DFT results

ZrSrN<sub>2</sub> (R-3m, #166); TASK; computed excess of the least direct gap over the band gap in TASK: 0.52 eV
mercuric iodate (Pca2<sub>1</sub>, #29); r2SCAN+rVV10; bulk modulus: 47 GPa
NH4In8(PH4)I10 (P-4); r2SCAN+rVV10; volume: 27.2 Å³ per atom
HfTeS (C2/m, #12); GGA-PBEsol; volume: 25.9 Å³ per atom